First-principles data

Na4Ag3PbF12 [Im-3] / r²SCAN / sizes of spin moments (with spin-orbit coupling, Ag) 0.56 μB / net spin moment (with spin-orbit coupling) 2.98 μB per formula unit
Fe2WAl [P4/mmm] / r²SCAN / sizes of spin moments (with spin-orbit coupling, Fe) 2.48 μB
cubic ScTaFeRu [F-43m] / r²SCAN / sizes of spin moments (with spin-orbit coupling, Fe) 0.85 μB
orthorhombic V2Pd6Au [Fmmm] / r²SCAN / sizes of spin moments (with spin-orbit coupling, V) 1.71 μB
Na3CmI6 [C2] / r2SCAN+rVV10 / sizes of spin moments (with spin-orbit coupling, Cm) 6.67 μB / net spin moment (with spin-orbit coupling) 6.84 μB per formula unit
hexagonal Ti5NbSn3 [P63/mcm] / r²SCAN / sizes of spin moments (with spin-orbit coupling, Nb) 0.15 μB
monoclinic MgNiPuO6 [C2/c] / r2SCAN+U / sizes of spin moments (with spin-orbit coupling, Ni) 0.97 μB / sizes of spin moments (with spin-orbit coupling, Pu) 1.12 μB
Hf3NbSe8 [R-3m] / r2SCAN+rVV10 / sizes of spin moments (with spin-orbit coupling, Nb) 0.29 μB
monoclinic NpNbO4 [C2/c] / r2SCAN+U / sizes of spin moments (with spin-orbit coupling, Np) 3.31 μB
monoclinic TlIn2UBr8 [P2/m] / r2SCAN+rVV10 / sizes of spin moments (with spin-orbit coupling, U) 1.84 μB / net spin moment (with spin-orbit coupling) 1.81 μB per formula unit
VFeIr2 [P4/mmm] / r²SCAN / sizes of spin moments (with spin-orbit coupling, V) 1.10 μB / sizes of spin moments (with spin-orbit coupling, Fe) 2.84 μB / sizes of spin moments (with spin-orbit coupling, Ir) 0.15 μB / net spin moment (with spin-orbit coupling) 1.83 μB per formula unit
monoclinic SrW2O6 [C2/m] / r2SCAN+U / sizes of spin moments (with spin-orbit coupling, W) 0.44 μB / net spin moment (with spin-orbit coupling) 1.96 μB per formula unit